Calculated properties

We ran rev-vdW-DF2 on NH3 adsorbed on Ru(10-15) precovered with 1.2 dmbd per nm² (1.69 nm² cell, dmbd: 2,3-dimethylbutadiene) and found that its d(N_ads–Ru_surf), shortest is 2.19 Å and its r_max(N–H), adsorbate-internal bonds is 1.03 Å.